Relaxed structures from a DFT study of these cases:
- B on Si's site with added H near the interface of HfO2 on Si(001)
- B on Si's site near the interface of HfO2 on Si(001)

They can include metastable forms and reference structures, such as a clean host or a free molecule. Learned potentials proposed many of the starting structures, and made any amorphous part.

A periodic cell (BH4Hf39O90Si103, charge -3), relaxed in r2SCAN:
237
Lattice="10.8885 0 0 0 10.8885 0 -0.3885 -0.5417 31.6355" pbc="T T T"
O 1.309 9.33 0.165
O 1.188 4.147 0.27
Si 7.61 8.367 0.403
Si 0.147 10.469 0.425
Si 5.325 10.691 0.447
Si 2.394 3.066 0.574
Si 5.811 4.961 0.748
Si 10.859 5.178 0.677
Si 2.367 8.208 0.733
Si 7.415 3.161 0.769
Si 1.22 1.304 1.705
Si 9.303 9.465 1.712
Si 6.501 1.315 1.867
Si 9.29 4.015 1.944
Si 6.675 6.783 1.92
Si 3.904 9.493 1.915
Si 3.96 4.096 1.959
Si 1.115 6.734 2.011
Si 7.997 -0.03 3.131
Si 2.531 0.012 3.209
Si 10.704 2.589 3.167
Si 10.597 8.141 3.232
Si 5.194 2.64 3.316
Si 2.572 5.433 3.304
Si 8.037 5.464 3.316
Si 5.26 8.108 3.254
Si 9.339 1.291 4.577
Si 1.173 4.001 4.564
Si 6.615 4.053 4.608
Si 1.134 9.515 4.558
Si 6.647 9.504 4.557
Si 3.85 1.302 4.679
Si 3.897 6.791 4.667
Si 9.36 6.793 4.699
Si 8.001 2.672 5.94
Si 5.271 -0.056 5.953
Si 10.676 -0.04 5.961
Si 2.503 2.682 5.995
Si 5.254 5.413 5.989
Si 10.741 5.388 5.957
Si 2.507 8.155 5.952
Si 7.967 8.156 5.979
Si 1.136 1.32 7.343
Si 6.626 1.318 7.321
Si 9.364 4.037 7.314
Si 1.192 6.759 7.339
Si 6.617 6.793 7.342
Si 3.897 9.481 7.321
Si 3.889 4.043 7.35
Si 9.332 9.495 7.352
Si 8.004 5.42 8.645
Si 2.541 -0.034 8.651
Si 7.973 -0.03 8.706
Si 5.261 2.672 8.687
Si 10.69 2.69 8.713
Si 2.548 5.411 8.717
Si 5.239 8.122 8.708
Si 10.696 8.114 8.681
Si 3.873 1.309 10.049
Si 6.645 4.073 10.011
Si 1.196 9.486 10.018
Si 9.314 1.345 10.08
Si 1.191 4.035 10.092
Si 3.924 6.738 10.101
Si 9.347 6.749 10.057
Si 6.583 9.511 10.08
Si 10.738 -0.019 11.357
Si 7.941 2.719 11.418
Si 5.274 5.33 11.443
Si 10.716 5.404 11.432
Si 2.55 8.135 11.392
Si 7.936 8.084 11.38
Si 5.232 0.013 11.45
Si 2.584 2.684 11.456
Si 9.324 9.505 12.617
Si 1.194 1.314 12.8
Si 6.415 1.566 12.811
Si 9.341 4.051 12.805
Si 1.26 6.733 12.764
Si 6.615 6.705 12.813
Si 3.871 9.488 12.804
Si 4.075 3.863 12.893
Si 7.928 0.097 13.777
Si 10.682 8.136 13.949
B 5.246 2.681 14.121
Si 2.696 5.345 14.084
Si 5.211 8.069 14.138
Si 2.576 0.01 14.207
Si -0.133 2.719 14.165
Si 7.939 5.316 14.22
Si 6.675 9.601 15.133
Si 9.217 1.318 15.292
Si 4.104 1.45 15.413
Si 6.413 3.85 15.429
Si 9.45 6.736 15.393
Si 1.125 9.432 15.412
Si 1.318 4.082 15.526
Si 3.923 6.693 15.644
Si 8.121 8.346 16.38
Si 10.32 10.6 16.515
Si 1.978 7.615 16.626
Si 5.542 0.016 16.698
Si 7.622 2.299 16.718
Si 0.338 5.871 16.684
Si 2.947 2.942 16.853
Si 5.156 5.134 17.057
O 9.18 9.481 17.195
O 7.005 7.66 17.32
O 6.656 1.076 17.356
O 4.019 4.001 17.659
H 8.288 2.941 17.888
O 4.975 9.916 17.94
O 10.587 0.42 18.004
H 2.153 8.052 18.034
O -0.017 5.436 18.219
O 2.383 2.269 18.264
O 5.799 5.705 18.483
Hf 5.972 8.004 18.968
Hf 9.217 10.229 19.265
Hf 0.985 1.386 19.407
O 7.692 8.998 19.408
O 1.668 10.291 19.54
O 3.909 7.889 19.565
Hf 3.678 10.002 19.661
O 10.579 2.842 19.769
O 8.082 0.897 19.873
O 4.304 1.071 19.941
Hf 10.124 4.865 19.934
O 8.589 6.165 19.855
O 5.951 3.007 20.029
Hf 3.908 3.179 20.099
O 10.091 8.755 20.303
Hf 6.813 4.968 20.375
O 2.458 4.567 20.458
O 8.491 3.78 20.603
O 5.469 9.75 20.62
Hf 6.237 0.924 20.747
O 6.501 7.128 20.693
O 10.479 0.382 20.765
O 2.062 1.975 21.041
O 4.798 5.076 20.999
Hf 3.336 6.629 21.11
Hf 8.357 7.847 21.145
Hf 9.21 2.024 21.337
O 0.334 5.281 21.538
Hf 0.852 9.595 21.459
O 1.51 7.655 21.568
O 2.945 10.081 21.622
O 7.598 9.911 21.898
O 7.323 1.953 22.163
O 4.006 2.917 22.191
Hf 1.669 3.808 22.252
O 4.42 7.672 22.314
O 9.133 6.37 22.426
O -0.232 2.827 22.546
O 6.885 4.977 22.453
O 5.245 0.515 22.633
Hf 3.2 0.897 22.694
Hf 5.68 9.14 22.736
O 3.031 5.443 22.919
O 10.182 8.75 22.862
Hf 0.159 6.773 22.99
Hf 5.012 4.534 23.172
O 7.387 7.965 23.229
O 1.063 -0.238 23.255
O 9.206 0.772 23.417
O 2.035 2.265 23.665
Hf 8.609 9.755 23.706
Hf 7.819 6.012 24.001
Hf 0.204 1.49 24.074
Hf 6.795 1.498 24.071
O 0.862 5.051 24.059
O 5.988 3.251 24.335
O 1.647 7.736 24.34
O 6.646 10.368 24.429
O 3.312 -0.233 24.467
O 5.715 5.989 24.509
O 9.938 6.663 24.842
O 4.957 8.593 24.753
Hf 2.619 5.99 24.943
O 3.66 4.235 25.096
O 8.538 4.427 25.218
Hf 1.664 9.594 25.245
O 0.245 2.87 25.535
O 5.131 1.363 25.606
O 8.832 9.621 25.705
O 0.734 0.418 25.789
O 7.978 1.519 25.774
Hf 10.514 4.818 25.769
O 7.649 7.054 25.829
Hf 4.784 10.29 25.882
Hf 5.674 7.263 26.092
Hf 4.363 2.998 26.43
O 3.663 6.833 26.489
O 1.414 5.671 26.55
Hf 9.414 7.783 26.564
O 0.34 8.732 26.703
O 3.051 9.512 26.773
Hf 7.799 3.284 26.858
O 5.939 4.171 26.899
O 6.217 9.2 27.053
Hf 8 -0.142 27.322
Hf 0.474 1.832 27.358
O 2.499 2.695 27.364
O 9.778 3.392 27.358
O 9.89 6.004 27.516
O 9.816 0.502 27.862
O 4.501 0.325 27.951
O 7.106 1.694 28.045
Hf 2.358 6.675 28.129
O 6.118 6.725 28.115
O 8.906 8.905 28.215
O 1.433 0.227 28.549
O 7.829 4.324 28.747
O 3.682 5.274 28.681
Hf -0.074 9.728 28.705
O 4.736 2.941 28.781
Hf 3.121 9.94 28.811
Hf 5.857 4.881 28.901
Hf 10.094 4.635 29.034
O 1.626 8.468 28.983
O 0.522 2.978 29.098
O 6.926 -0.463 29.198
Hf 2.495 3.617 29.188
O 1.208 5.373 29.183
O 4.33 8.395 29.203
Hf 6.324 8.465 29.205
Hf 5.641 1.159 29.309
O 7.459 7.347 30.498
O 10.218 10.238 30.527
O 4.405 -0.073 30.631
O 2.766 2.424 30.76
O 5.367 4.852 30.811
H 7.208 2.278 30.908
O 9.782 5.112 30.922
H 2.63 6.99 31.205
O 6.043 8.993 31.559

A periodic cell (BH4Hf39O90Si103, charge -1), relaxed in r2SCAN:
237
Lattice="10.8885 0 0 0 10.8885 0 -0.3885 -0.5417 31.6355" pbc="T T T"
O 1.334 9.288 0.155
O 1.211 4.102 0.269
Si 7.645 8.339 0.365
Si 0.176 10.428 0.402
Si 5.375 10.683 0.426
Si 2.426 3.025 0.527
Si 7.461 3.125 0.735
Si 5.843 4.921 0.72
Si -0.003 5.139 0.655
Si 2.406 8.167 0.683
Si 1.259 1.258 1.674
Si 9.341 9.417 1.688
Si 6.558 1.282 1.852
Si 3.997 4.038 1.93
Si 9.324 3.967 1.924
Si 6.716 6.742 1.887
Si 3.948 9.448 1.869
Si 1.164 6.689 1.973
Si 10.746 2.541 3.145
Si 8.031 10.802 3.114
Si 2.57 -0.046 3.176
Si 5.298 8.064 3.223
Si 10.645 8.089 3.205
Si 5.238 2.591 3.298
Si 2.606 5.375 3.276
Si 8.069 5.411 3.295
Si 9.379 1.233 4.542
Si 1.213 3.945 4.539
Si 6.684 9.444 4.532
Si 1.179 9.457 4.526
Si 3.891 1.241 4.642
Si 6.657 3.994 4.584
Si 3.938 6.735 4.625
Si 9.405 6.734 4.662
Si 8.039 2.614 5.921
Si 10.781 5.324 5.942
Si 2.543 8.095 5.928
Si 5.309 10.765 5.934
Si 10.718 10.783 5.931
Si 2.539 2.619 5.971
Si 5.289 5.338 5.959
Si 8.003 8.092 5.955
Si 1.175 1.253 7.313
Si 6.657 1.258 7.294
Si 3.922 3.977 7.329
Si 9.417 3.962 7.298
Si 1.232 6.696 7.32
Si 6.663 6.699 7.301
Si 3.94 9.405 7.299
Si 9.369 9.434 7.32
Si 2.574 -0.102 8.626
Si 8.039 5.323 8.628
Si 8.003 -0.098 8.679
Si 5.296 2.609 8.676
Si 10.756 2.624 8.716
Si 2.58 5.337 8.713
Si 5.279 8.011 8.67
Si 10.729 8.053 8.66
Si 3.899 1.243 10.021
Si 9.34 1.29 10.047
Si 6.68 3.994 10.012
Si 9.389 6.657 10.014
Si 1.233 9.42 9.986
Si 6.623 9.393 10.008
Si 1.265 3.958 10.12
Si 3.972 6.643 10.097
Si -0.117 -0.069 11.31
Si 5.237 -0.143 11.348
Si 7.971 7.984 11.332
Si 7.96 2.634 11.428
Si 10.742 5.328 11.431
Si 2.579 8.051 11.364
Si 2.693 2.626 11.517
Si 5.324 5.232 11.48
Si 9.417 9.365 12.523
Si 6.46 1.306 12.701
Si 1.331 6.632 12.747
Si 1.189 1.284 12.758
Si 9.34 4.011 12.817
Si 6.632 6.668 12.805
Si 3.865 9.422 12.769
Si 4.271 3.72 13.028
Si 8.006 -0.104 13.693
Si -0.099 8.107 13.928
Si 2.52 -0.051 14.143
Si 2.773 5.244 14.113
Si 5.215 8.031 14.115
B 5.418 2.294 14.169
Si -0.139 2.676 14.154
Si 8.041 5.414 14.238
Si 6.661 9.55 15.119
Si 9.042 1.372 15.155
Si 3.993 1.326 15.352
Si 9.51 6.835 15.382
Si 1.056 9.503 15.412
Si 1.304 4.064 15.534
Si 3.894 6.719 15.622
Si 6.88 2.315 15.725
Si 7.145 4.524 16.26
Si 8.092 8.359 16.438
Si 10.184 -0.158 16.5
Si 5.435 -0.021 16.633
Si 1.955 7.678 16.619
Si 0.345 5.897 16.687
Si 2.981 2.954 16.829
O 6.441 1.268 16.993
Si 5.136 5.323 17.181
O 9.117 9.56 17.19
H 8.178 4.822 17.309
O 7.004 7.657 17.392
O 4.093 4.029 17.527
O 10.539 0.521 17.968
H 2.186 8.056 18.033
O 5 9.954 17.957
O 2.424 2.314 18.249
O -0.006 5.5 18.221
O 5.577 5.904 18.662
Hf 5.952 8.079 19.057
Hf 9.207 10.302 19.268
Hf 0.98 1.468 19.392
O 7.701 9.057 19.427
O 1.647 10.367 19.504
O 3.867 7.985 19.598
O 10.566 2.917 19.747
Hf 3.651 10.076 19.671
O 8.048 0.963 19.844
Hf 10.09 4.936 19.932
O 8.551 6.237 19.859
O 4.324 1.129 19.953
O 5.954 3.102 20.038
Hf 3.93 3.228 20.165
O 10.105 8.818 20.27
O 2.476 4.624 20.454
Hf 6.802 5.041 20.459
O 8.479 3.844 20.61
O 5.459 9.794 20.619
O 10.465 0.453 20.742
Hf 6.233 0.95 20.771
O 6.5 7.232 20.797
O 2.055 2.034 21.027
O 4.797 5.131 21.095
Hf 3.313 6.679 21.123
Hf 8.387 7.929 21.171
Hf 9.192 2.086 21.331
Hf 0.831 9.645 21.444
O 0.327 5.332 21.519
O 1.491 7.709 21.57
O 2.914 10.144 21.605
O 7.594 9.967 21.897
O 7.306 2.002 22.169
O 4.011 2.939 22.216
Hf 1.644 3.857 22.244
O 4.373 7.734 22.337
O 9.12 6.399 22.417
O -0.249 2.875 22.535
O 6.891 4.984 22.501
O 5.233 0.533 22.648
Hf 3.188 0.93 22.712
Hf 5.687 9.151 22.735
O 10.141 8.783 22.814
O 2.998 5.487 22.923
Hf 0.141 6.815 22.983
Hf 4.988 4.578 23.213
O 1.036 -0.208 23.253
O 7.407 8.022 23.264
O 9.193 0.824 23.407
O 2.014 2.307 23.651
Hf 8.601 9.809 23.72
O 0.835 5.089 24.049
Hf 7.821 6.06 24.014
Hf 0.186 1.529 24.065
Hf 6.78 1.537 24.078
O 1.614 7.778 24.338
O 5.959 3.284 24.387
O 6.651 10.409 24.439
O 3.29 -0.196 24.473
O 5.71 6.041 24.507
O 4.955 8.632 24.748
O 9.918 6.705 24.836
Hf 2.592 6.037 24.936
O 3.646 4.288 25.081
O 8.53 4.462 25.214
Hf 1.649 9.631 25.244
O 0.235 2.903 25.528
O 5.122 1.383 25.602
O 8.843 9.654 25.708
O 0.71 0.448 25.78
O 7.978 1.554 25.77
Hf 10.501 4.846 25.758
O 7.636 7.078 25.852
Hf 4.78 10.319 25.877
Hf 5.658 7.298 26.094
Hf 4.373 3.041 26.396
O 1.397 5.694 26.542
O 3.644 6.866 26.484
Hf 9.398 7.808 26.568
O 0.333 8.758 26.719
Hf 7.792 3.32 26.849
O 3.046 9.53 26.767
O 5.936 4.222 26.893
O 6.215 9.232 27.05
Hf 7.998 -0.101 27.315
Hf 0.471 1.861 27.347
O 2.498 2.728 27.334
O 9.771 3.416 27.355
O 9.885 6.029 27.513
O 4.493 0.348 27.943
O 9.813 0.53 27.866
O 7.096 1.732 28.034
Hf 2.331 6.688 28.117
O 6.1 6.758 28.11
O 8.887 8.931 28.217
O 1.431 0.248 28.539
O 4.726 2.974 28.75
O 7.823 4.355 28.744
O 3.672 5.308 28.68
Hf -0.073 9.75 28.676
Hf 3.119 9.953 28.787
Hf 5.853 4.913 28.883
Hf 10.089 4.652 29.019
O 1.637 8.484 28.982
O 0.527 2.997 29.088
O 6.929 -0.421 29.192
Hf 2.504 3.634 29.156
O 1.197 5.387 29.181
O 4.372 8.465 29.237
Hf 6.358 8.499 29.18
Hf 5.628 1.19 29.285
O 7.482 7.329 30.465
O 10.231 10.217 30.523
O 4.448 -0.029 30.66
O 2.788 2.409 30.719
O 5.36 4.825 30.801
H 7.275 2.242 30.889
O 9.785 5.089 30.928
H 2.662 6.948 31.156
O 6.1 8.989 31.562

A periodic cell (BH4Hf39O90Si103, charge -1), relaxed in r2SCAN:
237
Lattice="10.8885 0 0 0 10.8885 0 -0.3885 -0.5417 31.6355" pbc="T T T"
O 1.342 9.341 0.161
O 1.201 4.145 0.28
Si 7.645 8.382 0.389
Si 0.17 10.47 0.4
Si 5.375 10.717 0.438
Si 2.413 3.068 0.551
Si 7.452 3.171 0.749
Si 5.839 4.968 0.724
Si 10.874 5.184 0.654
Si 2.403 8.214 0.7
Si 1.241 1.307 1.685
Si 9.336 9.473 1.704
Si 6.543 1.334 1.867
Si 9.312 4.022 1.936
Si 3.985 4.099 1.938
Si 6.702 6.791 1.901
Si 3.939 9.501 1.887
Si 1.145 6.741 1.98
Si 8.023 -0.025 3.13
Si 2.558 0.011 3.19
Si 10.733 2.598 3.159
Si 5.29 8.12 3.24
Si 10.636 8.147 3.22
Si 5.224 2.656 3.31
Si 2.593 5.436 3.286
Si 8.056 5.467 3.308
Si 1.165 9.519 4.543
Si 6.672 9.508 4.548
Si 9.364 1.299 4.563
Si 1.199 4.008 4.55
Si 6.638 4.063 4.602
Si 3.92 6.8 4.641
Si 3.876 1.308 4.653
Si 9.387 6.798 4.675
Si 5.296 -0.052 5.947
Si 8.016 2.684 5.936
Si 2.528 8.163 5.946
Si 10.707 -0.04 5.951
Si 2.526 2.688 5.985
Si 5.276 5.417 5.983
Si 10.763 5.391 5.952
Si 7.991 8.161 5.972
Si 1.161 1.327 7.332
Si 6.645 1.325 7.316
Si 3.908 4.048 7.342
Si 9.381 4.045 7.307
Si 1.21 6.766 7.331
Si 6.637 6.798 7.331
Si 3.917 9.489 7.313
Si 9.356 9.5 7.341
Si 8.016 5.42 8.648
Si 2.559 -0.026 8.654
Si 7.993 -0.03 8.706
Si 5.281 2.68 8.692
Si 10.714 2.696 8.71
Si 2.563 5.413 8.718
Si 5.259 8.131 8.706
Si 10.716 8.123 8.685
Si 6.663 4.075 10.017
Si 1.216 9.493 10.015
Si 3.892 1.317 10.05
Si 9.338 1.349 10.072
Si 1.208 4.037 10.09
Si 3.942 6.745 10.094
Si 9.36 6.753 10.051
Si 6.603 9.512 10.077
Si -0.128 -0.012 11.365
Si 7.962 2.72 11.423
Si 5.288 5.337 11.449
Si 10.726 5.403 11.434
Si 2.568 8.144 11.395
Si 7.947 8.086 11.39
Si 5.252 0.012 11.456
Si 2.597 2.691 11.465
Si 9.338 9.511 12.614
Si 1.21 1.32 12.808
Si 6.439 1.565 12.812
Si 9.353 4.053 12.81
Si 1.262 6.749 12.753
Si 6.625 6.709 12.822
Si 3.888 9.492 12.808
Si 4.081 3.881 12.898
Si 7.943 0.094 13.805
Si 10.693 8.146 13.976
B 5.262 2.689 14.12
Si 2.696 5.361 14.101
Si 2.594 0.013 14.219
Si -0.122 2.722 14.176
Si 7.949 5.317 14.232
Si 5.221 8.074 14.154
Si 6.691 9.592 15.149
Si 9.237 1.32 15.308
Si 4.122 1.456 15.411
Si 6.426 3.854 15.44
Si 9.455 6.733 15.41
Si 1.15 9.435 15.432
Si 1.325 4.08 15.53
Si 3.929 6.704 15.658
Si 8.126 8.338 16.414
Si 10.335 10.598 16.543
Si 5.549 0.019 16.711
Si 7.637 2.303 16.741
Si 0.345 5.864 16.707
Si 1.987 7.617 16.658
Si 2.954 2.934 16.86
Si 5.16 5.136 17.073
O 9.194 9.475 17.195
O 6.987 7.659 17.32
O 6.669 1.076 17.354
O 4.019 4.002 17.642
H 8.303 2.943 17.908
O 4.966 9.924 17.928
O 10.586 0.424 18.014
H 2.14 8.038 18.07
O 2.377 2.249 18.243
O 0.001 5.428 18.23
O 5.798 5.704 18.489
Hf 5.975 8.002 19
Hf 9.226 10.228 19.285
Hf 0.996 1.387 19.426
O 7.708 8.988 19.399
O 1.67 10.284 19.531
O 3.913 7.883 19.555
Hf 3.679 10.001 19.666
O 10.585 2.838 19.77
O 8.591 6.155 19.839
O 8.092 0.899 19.871
O 4.319 1.063 19.936
O 5.971 3.001 20.019
Hf 10.126 4.857 19.951
Hf 3.933 3.172 20.136
O 10.107 8.743 20.295
Hf 6.827 4.955 20.389
O 2.472 4.555 20.459
O 8.503 3.775 20.623
O 5.483 9.73 20.6
Hf 6.248 0.907 20.747
O 6.514 7.121 20.707
O 10.489 0.375 20.771
O 2.08 1.969 21.045
O 4.811 5.062 21.007
Hf 3.339 6.617 21.108
Hf 8.378 7.84 21.146
Hf 9.215 2.014 21.352
O 0.35 5.275 21.537
Hf 0.861 9.582 21.458
O 1.521 7.645 21.564
O 2.952 10.073 21.617
O 7.612 9.903 21.882
O 7.319 1.946 22.162
O 4.035 2.895 22.203
Hf 1.674 3.803 22.258
O 4.425 7.666 22.305
O 9.142 6.353 22.41
O -0.22 2.822 22.546
O 6.896 4.96 22.459
O 5.253 0.486 22.626
Hf 3.21 0.881 22.702
Hf 5.694 9.121 22.728
O 10.185 8.738 22.846
O 3.042 5.435 22.913
Hf 0.166 6.766 22.985
Hf 5.023 4.526 23.181
O 7.406 7.961 23.225
O 1.071 -0.255 23.257
O 9.217 0.77 23.398
O 2.045 2.253 23.664
Hf 8.62 9.753 23.698
Hf 7.831 6.007 23.994
Hf 0.214 1.478 24.071
Hf 6.798 1.492 24.069
O 0.872 5.042 24.05
O 1.649 7.728 24.334
O 6.002 3.25 24.361
O 6.664 10.36 24.425
O 3.316 -0.248 24.467
O 5.723 5.987 24.5
O 4.969 8.585 24.739
O 9.943 6.656 24.83
Hf 2.627 5.985 24.931
O 3.667 4.23 25.079
O 8.548 4.421 25.201
Hf 1.671 9.585 25.237
O 0.253 2.859 25.529
O 5.136 1.349 25.582
O 8.859 9.616 25.693
O 0.741 0.405 25.786
O 7.996 1.515 25.758
Hf 10.52 4.805 25.754
O 7.655 7.043 25.826
Hf 4.802 10.28 25.866
Hf 5.678 7.254 26.082
Hf 4.376 2.992 26.404
O 1.417 5.653 26.534
O 3.666 6.824 26.482
Hf 9.417 7.773 26.554
O 0.354 8.715 26.713
Hf 7.801 3.287 26.836
O 3.069 9.49 26.765
O 5.939 4.18 26.887
O 6.235 9.198 27.038
Hf 8.015 -0.134 27.299
Hf 0.484 1.826 27.349
O 2.509 2.692 27.344
O 9.779 3.381 27.348
O 9.899 5.993 27.502
O 4.506 0.328 27.928
O 9.829 0.491 27.855
O 7.111 1.702 28.018
Hf 2.333 6.657 28.103
O 6.12 6.73 28.106
O 8.905 8.894 28.206
O 1.443 0.217 28.543
O 7.831 4.328 28.734
O 3.677 5.284 28.68
Hf -0.062 9.717 28.68
O 4.737 2.949 28.768
Hf 3.133 9.926 28.776
Hf 5.858 4.885 28.877
Hf 10.089 4.623 29.014
O 1.653 8.455 28.979
O 0.53 2.97 29.089
O 6.948 -0.447 29.179
Hf 2.505 3.615 29.161
O 1.202 5.362 29.175
Hf 6.38 8.477 29.172
Hf 5.645 1.163 29.274
O 4.4 8.46 29.251
O 7.495 7.36 30.495
O 10.225 10.226 30.514
O 4.459 -0.013 30.659
O 2.78 2.429 30.747
O 5.379 4.855 30.799
H 7.268 2.281 30.904
O 9.782 5.107 30.913
H 2.666 6.99 31.181
O 6.103 9.026 31.59

A periodic cell (BH4Hf39O90Si103, charge -1), relaxed in r2SCAN:
237
Lattice="10.8885 0 0 0 10.8885 0 -0.3885 -0.5417 31.6355" pbc="T T T"
O 6.592 9.658 0.035
O 1.436 9.431 0.142
O 1.262 4.218 0.28
Si 7.707 8.441 0.412
Si 0.22 10.51 0.398
Si 5.513 10.823 0.543
Si 2.445 3.108 0.571
Si 0.028 5.239 0.649
Si 5.899 5.003 0.728
Si 2.485 8.296 0.7
Si 7.532 3.222 0.78
Si 1.273 1.359 1.698
Si 9.41 9.516 1.729
Si 4.045 4.145 1.939
Si 6.751 6.842 1.901
Si 4.013 9.581 1.903
Si 6.659 1.415 1.969
Si 9.375 4.088 1.964
Si 1.207 6.814 1.959
Si 8.127 0.029 3.181
Si 2.614 0.077 3.199
Si 10.792 2.661 3.183
Si 5.352 8.184 3.249
Si 10.713 8.204 3.237
Si 5.292 2.739 3.348
Si 2.654 5.504 3.276
Si 8.112 5.538 3.319
Si 9.447 1.363 4.607
Si 1.264 4.08 4.556
Si 6.707 4.145 4.633
Si 3.978 6.869 4.646
Si 1.232 9.588 4.561
Si 6.738 9.567 4.562
Si 3.928 1.387 4.661
Si 9.445 6.864 4.684
Si 5.362 0.034 5.938
Si 10.789 0.029 5.988
Si 2.581 2.762 6
Si 8.092 2.758 5.96
Si -0.066 5.458 5.957
Si 5.332 5.493 6
Si 2.598 8.239 5.96
Si 8.054 8.225 5.987
Si 6.705 1.406 7.32
Si 9.467 4.108 7.336
Si 1.266 6.837 7.329
Si 6.695 6.867 7.347
Si 3.983 9.599 7.308
Si 1.232 1.405 7.371
Si 3.966 4.118 7.353
Si 9.412 9.57 7.352
Si 2.643 0.071 8.695
Si 8.057 0.059 8.704
Si 5.335 2.748 8.704
Si 2.613 5.484 8.716
Si 8.07 5.466 8.654
Si 10.775 8.193 8.685
Si 5.327 8.252 8.68
Si -0.087 2.77 8.771
Si 6.71 4.128 10.032
Si 9.417 6.804 10.029
Si 3.971 6.888 10.019
Si 1.266 9.582 10.007
Si 3.978 1.413 10.121
Si 9.38 1.426 10.101
Si 6.66 9.621 10.069
Si 1.327 4.108 10.16
Si 5.368 5.551 11.326
Si 8.029 8.192 11.324
Si -0.044 0.084 11.373
Si -0.131 5.45 11.433
Si 2.587 8.213 11.381
Si 5.31 0.067 11.509
Si 7.967 2.751 11.477
Si 2.772 2.816 11.608
Si 9.466 9.516 12.572
Si 1.255 6.828 12.733
Si 6.689 6.856 12.727
Si 1.288 1.414 12.843
Si 9.373 4.098 12.797
Si 3.906 9.533 12.8
Si 6.57 1.484 12.945
Si 4.205 4.343 12.942
Si 8.081 -0.006 13.798
Si 10.699 8.149 13.973
Si 7.877 5.362 14.111
Si 2.633 5.536 14.134
Si 5.22 8.09 14.115
Si 2.621 0.032 14.229
Si -0.124 2.764 14.186
B 5.905 2.127 14.8
Si 5.861 4.134 14.82
Si 6.707 9.556 15.108
Si 9.238 1.334 15.308
Si 9.432 6.7 15.369
Si 1.116 9.482 15.42
Si 1.349 4.103 15.512
Si 4.159 1.305 15.567
Si 3.857 6.84 15.696
Si 7.208 1.948 16.346
Si 8.122 8.301 16.381
Si 10.296 -0.281 16.536
Si 0.328 5.865 16.695
Si 1.903 7.696 16.69
Si 5.504 -0.212 16.778
Si 2.943 2.896 16.853
Si 5.051 5.165 16.971
H 7.334 3.189 17.175
O 9.172 9.453 17.167
O 7.007 7.59 17.287
O 6.671 0.783 17.45
O 4.006 3.982 17.588
O 10.555 0.382 18.027
O 4.945 9.66 17.962
H 2.046 8.114 18.104
O -0.034 5.4 18.206
O 2.339 2.26 18.251
O 5.779 5.647 18.381
Hf 5.936 7.894 18.934
Hf 9.168 10.177 19.262
Hf 0.966 1.335 19.417
O 7.647 8.932 19.375
O 1.635 10.234 19.538
O 3.868 7.778 19.556
Hf 3.637 9.897 19.689
O 10.559 2.792 19.758
O 8.55 6.101 19.815
O 8.062 0.851 19.867
O 4.28 0.973 19.877
Hf 10.089 4.809 19.921
O 5.917 2.93 20.003
Hf 3.883 3.099 20.125
O 10.048 8.697 20.283
O 2.423 4.49 20.448
Hf 6.78 4.888 20.351
O 8.458 3.717 20.567
O 5.428 9.663 20.625
Hf 6.208 0.838 20.72
O 6.464 7.042 20.669
O 10.451 0.328 20.76
O 2.052 1.905 21.038
O 4.765 4.996 20.964
Hf 3.289 6.545 21.095
Hf 8.312 7.781 21.114
Hf 9.172 1.965 21.326
Hf 0.805 9.531 21.446
O 0.298 5.225 21.516
O 1.469 7.593 21.546
O 2.908 10.008 21.63
O 7.559 9.863 21.867
O 7.277 1.899 22.129
O 4.001 2.834 22.188
Hf 1.62 3.748 22.242
O 4.382 7.591 22.296
O 6.854 4.917 22.42
O 9.09 6.311 22.39
O -0.269 2.772 22.532
O 5.211 0.446 22.611
Hf 3.17 0.833 22.695
Hf 5.633 9.064 22.712
O 10.141 8.694 22.84
O 3.001 5.359 22.9
Hf 0.114 6.716 22.965
Hf 4.991 4.468 23.159
O 7.349 7.914 23.203
O 1.018 -0.314 23.255
O 9.163 0.721 23.384
O 1.994 2.201 23.648
Hf 8.57 9.701 23.672
Hf 6.762 1.452 24.035
O 0.82 4.992 24.025
Hf 7.774 5.964 23.971
Hf 0.162 1.429 24.059
O 6.008 3.221 24.325
O 1.607 7.667 24.314
O 6.602 10.32 24.425
O 3.27 -0.289 24.456
O 5.667 5.942 24.477
O 4.915 8.532 24.726
O 9.888 6.614 24.81
Hf 2.587 5.918 24.904
O 3.627 4.161 25.073
O 8.498 4.38 25.166
Hf 1.613 9.535 25.192
O 0.197 2.812 25.512
O 5.09 1.331 25.556
O 7.955 1.481 25.732
Hf 10.459 4.756 25.729
O 8.806 9.572 25.669
O 0.7 0.362 25.774
O 7.596 6.989 25.819
Hf 4.786 10.248 25.826
Hf 5.62 7.208 26.073
Hf 4.311 2.939 26.427
O 1.362 5.575 26.497
O 3.61 6.751 26.472
Hf 9.365 7.733 26.53
O 0.305 8.671 26.68
O 3.04 9.404 26.709
Hf 7.733 3.265 26.803
O 5.872 4.164 26.863
O 6.183 9.166 27.018
Hf 7.967 -0.145 27.259
Hf 0.425 1.789 27.334
O 2.437 2.654 27.349
O 9.714 3.341 27.324
O 9.854 5.953 27.481
O 9.781 0.444 27.842
O 4.436 0.31 27.906
O 7.076 1.698 27.987
Hf 2.228 6.576 28.061
O 6.024 6.732 28.126
O 8.859 8.849 28.191
O 1.389 0.168 28.519
O 4.678 2.934 28.742
O 7.774 4.325 28.704
O 3.597 5.258 28.704
Hf -0.128 9.674 28.673
Hf 3.055 9.857 28.653
Hf 5.787 4.867 28.859
O 1.606 8.383 28.927
Hf 10.001 4.58 29.001
O 6.932 -0.447 29.124
O 0.45 2.919 29.088
Hf 5.595 1.142 29.248
Hf 2.424 3.576 29.169
O 1.118 5.306 29.153
Hf 6.382 8.485 29.171
O 4.428 8.615 29.377
O 7.514 7.415 30.512
O 10.22 10.206 30.513
O 2.759 2.415 30.747
O 4.665 0.2 30.825
O 5.409 4.854 30.793
O 9.778 5.098 30.909
H 7.355 2.3 30.951
H 2.743 7.062 31.184
